{"formula": "intermetallic La2AgCu", "sg": "No. 123", "case": "(110)-oriented surface, 10.5 Å thick", "xc": "r2SCAN meta-GGA", "remark": "doubtful", "electronic density of states near the Fermi level (within about 0.2 eV) [states/eV per atom]": 0.979}
{"formula": "intermetallic Fe2Al3", "sg": "No. 139", "xc": "MEAM (force field)", "lowest Γ-point phonon frequency excluding acoustic modes (imaginary reported as negative) [cm⁻¹]": 106.8}
{"formula": "intermetallic YScIr", "sg": "No. 62", "case": "(001)-oriented surface, 12.8 Å thick", "xc": "r2SCAN meta-GGA", "E_surf [J/m²]": 1.2}
{"formula": "Y4HfN5 (yttrium hafnium nitride)", "sg": "No. 87", "case": "(110)-oriented surface, 16.0 Å thick", "xc": "GGA-PBEsol", "WF [eV]": 1.5}
{"formula": "Na5InO4 (sodium indium oxide)", "sg": "No. 59", "case": "(010)-oriented surface, 15.2 Å thick", "xc": "GGA-PBEsol", "ionisation energy [eV]": 3.7}
{"formula": "intermetallic Rh7Pt2", "sg": "No. 162", "case": "(0001)-oriented surface, 13.2 Å thick", "xc": "GGA-PBEsol", "E_surf [J/m²]": 2.6}
{"formula": "intermetallic YScAgCu", "sg": "No. 99", "case": "(110)-oriented surface, 4.8 Å thick", "xc": "GGA-PBEsol", "WF [eV]": 3.3}
{"formula": "potassium calcium bromide", "sg": "No. 148", "case": "(0001)-oriented surface, 14.3 Å thick", "xc": "HSE06 hybrid DFT", "CBM depth below vacuum [eV]": 2.7}
{"formula": "Y2VPO8", "sg": "No. 119", "case": "phosphorus-site nitrogen, substitution level 1/4", "xc": "HSE06 hybrid DFT", "remark": "doubtful: it includes the strain energy of another functional's geometry", "ΔE_sub [eV]": 10.6}
{"formula": "intermetallic MgNbPt2", "sg": "No. 123", "case": "(110)-oriented surface, 8.1 Å thick", "xc": "GGA-PBEsol", "WF [eV]": 4.5}
{"formula": "Hf2TiNbN4", "sg": "I-4m2", "xc": "HSE06 hybrid DFT", "electronic density of states near the Fermi level (within about 0.2 eV) [states/eV per atom]": 0.353}
{"formula": "MgLa2Pd3As4", "sg": "C222", "xc": "HSE06 hybrid DFT", "electronic density of states near the Fermi level (within about 0.4 eV) [states/eV per atom]": 0.231}
{"formula": "Rb2NaP (rubidium sodium phosphide)", "sg": "No. 194", "case": "(10-10)-oriented surface, 9.1 Å thick", "xc": "sX-LDA", "remark": "doubtful: it includes the strain energy of another functional's geometry", "E_surf [J/m²]": 0.4}
{"formula": "lanthanum orthotantalate", "sg": "No. 88", "case": "(001)-oriented surface, 8.6 Å thick", "xc": "HSE06 hybrid DFT", "theoretical smallest direct gap [eV]": 5.815}
{"formula": "La2CoPdC (lanthanum cobalt palladium carbide)", "sg": "No. 123", "case": "palladium-site cadmium, substitution level 1/6", "xc": "r2SCAN meta-GGA", "a [angstrom]": 5.339, "c [angstrom]": 3.609, "mean dopant–neighbour distance over the 22 closest atoms [angstrom]": 3.728, "atomic volume change ΔΩ/Ω_0 [%]": 1.102}
{"formula": "V3GaO8", "sg": "Cm", "xc": "PBEsol+DMFT", "largest screened d-shell local moment in the paramagnetic phase [μB]": 1.024, "largest equal-time local magnetic moment of any d shell [μB]": 1.694}